DFT results

At the r2SCAN+rVV10 level, triclinic Ga₂CrS₄ in P-1 (T/K = 600) shows a lattice thermal conductivity within one 100 nm grain (a) of 5.1 W/(m K), a lattice thermal conductivity within one 100 nm grain (b) of 4.0 W/(m K) and a lattice thermal conductivity within one 100 nm grain (c) of 0.57 W/(m K).
At the r2SCAN+rVV10 level, In4SeS3 in Pmn21 shows an energy above hull of 143 meV/atom, a cohesive energy of 3.36 eV/atom and a density of 4.36 g/cm³.